DFT results

perovskite polymorph of LaLuO3, (111) film at -2% biaxial strain, space group P21/c, pseudocubic axes a ≤ b ≤ c
functional: PBEsol
remark: the same calculation in PBEsol on the r2SCAN+rVV10 structure missed its lab check
clamped-ion permittivity ε∞,a: 4.51
high-frequency dielectric constant along b: 4.74
c-axis electronic dielectric constant: 4.74

(110)-stacked superlattice of perovskite-structured BaTiO3 and BaSnO3, 1 and 1 cation planes in turn, stress-free, space group P4mm, pseudocubic axes a ≤ b
functional: PBEsol on r2SCAN+rVV10 geometries
remark: this method missed its lab check
clamped-ion permittivity ε∞,a: 5.24
high-frequency dielectric constant along b: 5.24
c-axis electronic dielectric constant: 4.99

perovskite GdScO3, (110) film at 0% biaxial strain, space group P-1, pseudocubic axes a ≤ b
functional: PBEsol
remark: the same calculation in PBEsol on the r2SCAN+rVV10 structure missed its lab check
clamped-ion permittivity ε∞,a: 4.93
high-frequency dielectric constant along b: 4.66
c-axis electronic dielectric constant: 4.94

Y-doped, O-deficient anatase TiO2 (2 Y_Ti + 1 V_O in 24 f.u.), lowest arrangement found, stress-free, space group Pm, the ideal anatase cell's axes a ≤ b
functional: PBEsol
remark: the same calculation in PBEsol on the r2SCAN+rVV10 structure missed its lab check
clamped-ion permittivity ε∞,a: 6.16
high-frequency dielectric constant along b: 6.38
c-axis electronic dielectric constant: 5.83